| Compound | Space group | Method | Result |
|---|---|---|---|
| CdSnVF6 | P-31c | r2SCAN+U | μ_0M_s 0.25 T |
| Fe3B2 | Immm | DFT (r2SCAN) | μ_0M_s 1.80 T; spin polarization of the density of states at the Fermi level -40 % |